The ligand transfer F* + Ga(NMe2)3 → NMe2* + GaF(NMe2)2, which hands NMe2 to a top Al atom (originally bonded to 5 F) on five-coordinate site of α-AlF3(01-12) (1.92 nm² slab cell) was studied in r2SCAN+rVV10 (remark: the saddle may be that of another motion), where its N-Al distance at the transition state (a bond that the reaction forms) equals 1.87 Å, its Ga-F distance at the transition state (a bond that the reaction forms) equals 1.87 Å, its Ga-N distance at the transition state (a bond that the reaction breaks) equals 3.67 Å and its lower bound on the transition state's imaginary frequency equals 42 cm-1.